Computed values

[LAK on r²SCAN geometries] low-density a-InGaZnO4 (ρ = 4.75 g/cm³), O atom (bonded to 1 Ga and 2 Zn; 2.74 Å from the defect) at an O vacancy (charge +2; the missing O was bonded to 1 In, 1 Ga and 1 Zn; nearest metals Zn at 2.0 Å, In at 2.3 Å, Ga at 2.9 Å, Zn at 3.2 Å and Ga at 3.3 Å) (remark: such values missed their lab check; a learned potential made the glass): ¹⁷O quadrupole coupling constant (C_Q) = 4.93 MHz